First-principles data

At the r2SCAN meta-GGA level, a neutral Co vacancy in CoPt$_{2}$Ni (space group Pmm2, orthorhombic) (32-atom cell, from the pure elements) shows a defect formation energy of 1.41 eV.

According to DFT-LDA, a neutral Be vacancy (10-fold site) in Be$_{17}$Zr$_{2}$ (space group R$\bar{3}$m, rhombohedral) (38-atom cell, Be-rich) (remark: doubtful: it includes the strain energy of another functional's geometry) has a defect formation energy of 2.11 eV.

At the r²SCAN+D3(BJ)-ATM level, a neutral N vacancy (site 5 of 5) in Sc$_{7}$InN$_{8}$ (space group Pmmm, orthorhombic) (32-atom cell, from the pure elements) shows a defect formation energy of 2.84 eV.

At the optB88-vdW level, a neutral N vacancy in TaNbCN (space group P63mc) (32-atom cell, from the pure elements) (remark: doubtful: it includes the strain energy of another functional's geometry) shows a defect formation energy of 3.24 eV.